Simulation summary

formula	space group	method	E_form [eV per atom]	lab value
scheelite-type CaMoO4	-	r²SCAN	-2.75	formation enthalpy -1546 kJ/mol, or -2.6705 eV/atom (powellite, tetragonal, 298 K)
cubic AsTe	Fm-3m, #225	r²SCAN+rVV10	0.12	-